Computed values

* MgZn2S3 in Pmn21, #31: LDA formation energy from the elements -1.1 eV/atom